Simulation summary

* amorphous multicomponent oxide with In, Ga and Zn cations in a mole ratio of 1:2:1, In atom (with a share of the trapped electrons; neighbours O at 2.22, 2.23 and 2.45 Å; nearest metal Ga at 2.95 Å; 2.9 Å from the defect) at interstitial H (charge -1; as a hydroxyl; nearest metals Ga at 2.3 Å, In at 2.5 Å, Ga at 2.6 Å, In at 2.8 Å and Ga at 2.9 Å): DFT-r2SCAN (remark: such values missed their lab check, which had only other elements; a learned potential made the glass; it may ionize in a larger cell; metals trap two of the electrons, and in HSE06 such forms are almost never as stable as charge +1; includes a lasting rearrangement of the glass) C_Q(¹¹⁵In) 249 MHz, EFG asymmetry parameter η 0.48
* amorphous InGaZnO4 (cooled at 270 K/ps), O atom (bonded to 1 In and 2 Ga; 2.48 Å from the defect) at interstitial H (charge -1; as a hydroxyl; nearest metals Ga at 2.5 Å, Ga at 2.6 Å, Zn at 2.6 Å, Ga at 2.8 Å and Zn at 2.9 Å): DFT-r2SCAN (remark: not checked against measurements; a learned potential made the glass; it may ionize in a larger cell; metals trap two of the electrons, and in HSE06 such forms are almost never as stable as charge +1; without the cell's charged background, about 0.2 eV higher per unit of positive charge; with the core hole its sign may differ) initial-state O 1s core-level shift (CLS) from the mean O binding energy in the defect-free film 0.28 eV, initial-state ΔBE(O 1s) vs. the same atom without the defect 0.21 eV
* C15 CaAl$_{2}$, cell and coordinates from the r²SCAN meta-GGA: DFT-PBEsol ρ₀λ figure of merit in the constant-mean-free-path approximation 11.4 ×10⁻¹⁶ Ω m²
* F⁻ + SeH⁺ ion-pair channel of gas-phase SeHF under electron impact: ωB97M-V//ωB97X-D3(BJ) (remark: not checked against measurements) thermochemical threshold at 0 K 9.70 eV